| crystal | symmetry | system | theory | result |
|---|---|---|---|---|
| A15 Mo₃Pt | - | - | DFT (r2SCAN) | ΔEf -0.1 eV atom⁻¹ |
| Ce₄Ge₂Bi | I4̄2d, tetragonal | - | r²SCAN+rVV10 | volume per atom 29 Å³ per atom |
| Ba4Ru3O10 | Cmce | (010) surface | DFT (r2SCAN) | r2SCAN E_ads(H₂, molecular) -0.10 eV |
| Ca₃Bi₂O₇ | Cmc2₁, orthorhombic | - | DFT (r2SCAN) | density 6.10 g/cm3; decomposition energy (negative if stable) 64 meV per atom; cohesion energy 4.72 eV atom⁻¹; electronic density of states at the Fermi level N(EF) 0.21 per eV per atom |